formula  symmetry  functional  result
NiS₄V₂  No. 164  r2SCAN+U+rVV10  shear modulus μ 33 GPa; modulus of elasticity 79 GPa
NiSr₄  No. 64  r2SCAN+rVV10  heat of formation 0.0 eV atom⁻¹
cubic F₆K₂Si  -  r2SCAN+rVV10  DOS effective mass of electrons m_de 0.56 m_e; m*_DOS,h 22.45 m_e; closest approach in energy of the next band to the lowest conduction band in the vicinity of the CBM 2.49 eV; effective electron mass m_n* in the direction of lowest mass 0.56 m_e; electron effective mass in the heaviest direction 0.56 m_e; splitting between the spin-up and spin-down conduction band minima 0.00 eV
Ir₄Sc₁₁  No. 225  r2SCAN meta-GGA  heat of formation -0.7 eV atom⁻¹